DFT results

crystal	space group	case	theory	electron work function [eV]
MgCu2-type Mo2Hf(1 1 1) slab	-	Hf-terminated, with Mo beneath	r2SCAN	3.62
CaNiAl9	P63/mmc	(0001) surface, ending in 3 Al over 3 Al	r2SCAN	4.30
WCrN2(0 0 1) slab	Amm2	terminated by 2 N, with Cr beneath	r2SCAN	4.52
Ti4C3O(2 0 1) slab	Cmmm	Ti4C3O-terminated, with Ti4C3O beneath	r2SCAN	3.49
YRhIr	Imma	(101) surface, ending in half a plane of Y over Ir	r2SCAN	3.70
Pt2HfCa(0 0 1) slab	P4/mmm	terminated by a half-occupied layer of Ca, with Pt beneath	r2SCAN	2.03
InPtLa(10-10) slab	P-62m	terminated by a half-occupied layer of InPtLa, with In beneath	r2SCAN	3.51
SnAuLa(10-12) slab	P63mc	Sn-terminated, with Au and 2 La beneath	r2SCAN	3.72
NiLa4Si3(0 0 1) slab	Pmm2	La-terminated, with Ni beneath	r2SCAN	2.42
Ga2Co21B6(1 1 0) slab	Fm-3m	Co7Ga2B2-terminated, with Co beneath	r2SCAN	4.65
AgPt4Sr(1 0 0) slab	F-43m	Ag-terminated, with 2 Pt beneath	r2SCAN	4.60
Al2Np(1 1 0) slab	Fd-3m	terminated by a half-occupied layer of Al, with NpAl beneath	r2SCAN	3.85
FeB-type CuYb(1 0 0) slab	-	Yb-terminated, with Cu beneath	r2SCAN	2.58
PrIrP	I41md	(001) surface, ending in Pr over Ir	r2SCAN	2.37
Y5PTe5(0 0 1) slab	C2/m	Te-terminated, with Y and Te beneath	r2SCAN+rVV10	3.00
AlRhRuZr(1 0 0) slab	F-43m	terminated by a half-occupied layer of RuRh, with ZrAl beneath	r2SCAN	3.58
B2 RhGa	Pm-3m	(100) surface, ending in half a plane of Ga over Rh	r2SCAN	4.38
In3Ag2PdLa3(0001) slab	P-62m	Ag2In3-terminated, with La3Pd beneath	r2SCAN	4.30
MnSi4P4(0 1 0) slab	P1	Si-terminated, with P beneath	r2SCAN	4.68
Ni2SnP	Pnma	(201) surface, ending in Sn over Ni	r2SCAN	4.71
SrCa2LaIr	P4/mmm	(110) surface, ending in 2 Ca over SrLaIr	r2SCAN	2.61
La3YAl8	P3m1	(10-10) surface, ending in LaYAl over 2 Al	r2SCAN	3.01
YZrAs	I4/mmm	(101) surface, ending in As over Zr	r2SCAN	3.85
AlZnEr(10-12) slab	P63/mmc	ZnAl-terminated, with 2 Er beneath	r2SCAN	3.61
Y10NiAl3	P63/mmc	(10-10) surface, ending in 2 Y over Y	r2SCAN	2.84
Rh5Sr2B4(0 1 0) slab	Fmmm	terminated by a half-occupied layer of Sr2Rh, with 2 B beneath	r2SCAN	2.37
Bi2ZnSr(1 0 3) slab	I4/mmm	Bi-terminated, with Bi and Zn beneath	r2SCAN+rVV10	4.14
ordered SrIn0.5Ga3.5(1 0 0) slab	P-4m2	SrInGa3-terminated, with SrGa4 beneath	r2SCAN	3.80
YbPtSb	F-43m	(100) surface, ending in half a plane of Pt over YbSb	r2SCAN	4.14
GdCo2Si2	I4/mmm	(101) surface, ending in half a plane of Gd over Co	r2SCAN	3.29
AuCa3(0 1 0) slab	Pnma	Ca-terminated, with CaAu beneath	r2SCAN	2.73
V4CaO10(0 0 1) slab	Pmm2	terminated by 2 O, with Ca beneath	r2SCAN	4.46